{"formula": "TiZr2HfO8", "sg": "Cmm2", "case": "V_O^{×} (site 4 of 4), relative to the pure elements, supercell of 24 atoms", "xc": "GGA-PBEsol", "remark": "doubtful: it includes the strain energy of another functional's geometry", "defect formation enthalpy ΔHf [eV]": 6.57}
{"formula": "Rh2BaAsP", "sg": "I4mm", "case": "P_As^{×}, relative to the pure elements, supercell of 25 atoms", "xc": "SevenNet-l3i5 (machine-learned potential)", "defect formation enthalpy ΔHf [eV]": -0.33}
{"formula": "TaSi4C5", "sg": "P3m1", "case": "V_Ta^{×}, relative to the pure elements, supercell of 40 atoms", "xc": "GGA-PBEsol", "defect formation enthalpy ΔHf [eV]": 3.62}
{"formula": "ZrHfGe2S2", "sg": "P4mm", "case": "S_Ge^{×}, relative to the pure elements, supercell of 24 atoms", "xc": "GGA-PBEsol", "remark": "doubtful: it includes the strain energy of another functional's geometry", "defect formation enthalpy ΔHf [eV]": 0.22}
{"formula": "cubic rubidium trifluorocadmate", "sg": "Pm-3m", "case": "Cd_i^{×}, relative to the pure elements, supercell of 40 atoms", "xc": "GGA-PBEsol", "defect formation enthalpy ΔHf [eV]": 2.86}
{"formula": "copper indium selenide", "sg": "P-4m2", "case": "V_Se^{×}, relative to the pure elements, supercell of 32 atoms", "xc": "DFT-LDA", "remark": "doubtful: it includes the strain energy of another functional's geometry", "defect formation enthalpy ΔHf [eV]": 2.34}
{"formula": "Sn2GeSe6", "sg": "C2/m", "case": "F_i^{×}, relative to the pure elements, supercell of 27 atoms", "xc": "PET-MAD-S 1.6+D3(BJ) (machine-learned potential)", "defect formation enthalpy ΔHf [eV]": -2.37}
{"formula": "ordered InP0.25As0.75", "sg": "I-42m", "case": "As_P^{×}, relative to the pure elements, supercell of 32 atoms", "xc": "DFT-LDA", "remark": "doubtful: it includes the strain energy of another functional's geometry", "defect formation enthalpy ΔHf [eV]": -0.16}
{"formula": "CuCaP", "sg": "P6_3/mmc", "case": "Cu_P^{×}, relative to the pure elements, supercell of 24 atoms", "xc": "r²SCAN", "defect formation enthalpy ΔHf [eV]": 3.53}
{"formula": "Al2Ga2P3As", "sg": "Amm2", "case": "P_As^{×}, relative to the pure elements, supercell of 32 atoms", "xc": "GGA-PBEsol", "defect formation enthalpy ΔHf [eV]": -0.28}
{"formula": "ordered W0.5Mo0.5S2", "sg": "P-6m2", "case": "W_Mo^{×}, relative to the pure elements, supercell of 24 atoms", "xc": "GGA-PBEsol", "remark": "doubtful: it includes the strain energy of another functional's geometry", "defect formation enthalpy ΔHf [eV]": 0.10}
{"formula": "MoW2TaSe8", "sg": "Pmm2", "case": "W_Se^{×} (site 1 of 4), relative to the pure elements, supercell of 24 atoms", "xc": "optB88-vdW", "remark": "doubtful: it includes the strain energy of another functional's geometry", "defect formation enthalpy ΔHf [eV]": 4.09}
{"formula": "InAl3N4", "sg": "P3m1", "case": "neutral N vacancy (site 3 of 4), 32-atom cell, from the pure elements", "xc": "GGA-PBEsol", "defect formation enthalpy ΔHf [eV]": 5.30}
{"formula": "NbTi2N3", "sg": "Immm", "case": "V_N^{×} (site 2 of 2), relative to the pure elements, supercell of 30 atoms", "xc": "GGA-PBE", "defect formation enthalpy ΔHf [eV]": 2.10}
{"formula": "GaIn2Sb3", "sg": "P3m1", "case": "In_Ga^{×}, relative to the pure elements, supercell of 24 atoms", "xc": "RPBE", "remark": "doubtful: it includes the strain energy of another functional's geometry", "defect formation enthalpy ΔHf [eV]": 0.28}
{"formula": "AlGaAsSb", "sg": "R3m", "case": "Al_Ga^{×}, relative to the pure elements, supercell of 28 atoms", "xc": "LAK", "remark": "doubtful: it includes the strain energy of another functional's geometry", "defect formation enthalpy ΔHf [eV]": -0.13}
{"formula": "ordered Hf0.5Zr0.5C", "sg": "R-3m", "case": "V_Hf^{×}, relative to the pure elements, supercell of 28 atoms", "xc": "MACE-MPA-0 (machine-learned potential)", "defect formation enthalpy ΔHf [eV]": 8.17}
{"formula": "barium zirconium oxide", "sg": "P4/mmm", "case": "V_Ba^{×}, +1.5% biaxial (001) strain, 30-atom supercell, elemental reference states", "xc": "GGA-PBE", "defect formation enthalpy ΔHf [eV]": 8.31}
{"formula": "ordered Ta1.5Nb0.5O5", "sg": "Amm2", "case": "V_O^{×} (site 1 of 6), relative to the pure elements, supercell of 28 atoms", "xc": "PW91", "remark": "doubtful: it includes the strain energy of another functional's geometry", "defect formation enthalpy ΔHf [eV]": 6.14}
{"formula": "ordered Zr0.75Ti0.25O2", "sg": "I-42m", "case": "Ti_i^{×}, relative to the pure elements, supercell of 24 atoms", "xc": "SevenNet-0 (machine-learned potential)", "defect formation enthalpy ΔHf [eV]": 1.22}
{"formula": "Ge3Si", "sg": "Imm2", "case": "neutral Ge vacancy (next to 2 Ge and 2 Si), 32-atom cell, Ge-rich", "xc": "GGA-PBE", "remark": "doubtful: it includes the strain energy of another functional's geometry", "defect formation enthalpy ΔHf [eV]": 2.22}
{"formula": "PdTa2S3Se3", "sg": "Cm", "case": "neutral Ta vacancy (next to 3 S and 4 Se), 27-atom cell, from the pure elements", "xc": "DFT-LDA", "remark": "doubtful: it includes the strain energy of another functional's geometry", "defect formation enthalpy ΔHf [eV]": 5.72}
{"formula": "Zn3Cd2MgO6", "sg": "P3m1", "case": "Mg_Zn^{×} (site 2 of 3), relative to the pure elements, supercell of 36 atoms", "xc": "PET-OMat-S (machine-learned potential)", "defect formation enthalpy ΔHf [eV]": -2.38}
{"formula": "VFeCoSi", "sg": "F-43m", "case": "neutral Co-on-V antisite, 32-atom cell, from the pure elements", "xc": "GGA-PBE", "defect formation enthalpy ΔHf [eV]": 0.86}